DFT results

ordered Al0.5In0.25Ga0.25Se0.5S0.5 in Cm, 67% unlike-species pairs, Cm ordering / PET-OMat-S+D3(BJ) (machine-learned potential) (remark: doubtful: it relaxed to a cell whose proportions differ from the given one's by over 8%) / volume 23.8 Å³/atom
Ti6W5Al in Immm, ε_[100] = -1.5%, uniaxial / r²SCAN / volume 15.9 Å³/atom
Al2TaC2 in Immm, pressure: 3 GPa / HSE / volume 11.6 Å³/atom
Ca2Ag7AuP4 in Pm, under biaxial strain of -2.4% in the (001) plane / r²SCAN / volume 18.2 Å³/atom
Mn2Pd4InAs in R-3m / r²SCAN / volume 15.7 Å³/atom
CrAu6In in P4/mmm, opposite spins on successive (110) layers / GGA-PBEsol / volume 17.2 Å³/atom
ordered Ba0.5Ca0.5HfO3 in Pmm2 / SevenNet-l3i5 (machine-learned potential) / volume 14.5 Å³/atom
La5Cd2Sn in I4/mcm / HSE12s / volume 33.2 Å³/atom